At the r2SCAN+rVV10 level, the reaction O-Co(iPr-amd)* + H2S → O-Co(SH)* + HiPr-amd (co-reactant's ligand exchange; following O-H* + Co(iPr-amd)2 → O-Co(iPr-amd)* + HiPr-amd; the grafted Co is bonded to one O and one OH of the surface; iPr-amd = N,N'-diisopropylacetamidinato) on α-cristobalite SiO2(101) with 4.9 single Si-OH groups per nm² (1.63 nm² simulation cell) (remark: the reference surface isn't in its lowest form; the reference surface relaxed to a lower form) shows a zero-point correction to the activation barrier (from the adsorbed state) of -0.06 eV, a zero-point correction to the transition-state energy (relative to the separated reactants) of 0.01 eV, a zero-point correction to the adsorption energy before reaction of 0.07 eV and a zero-point correction to the reaction energy (from the separated reactants to the separated products) of 0.15 eV.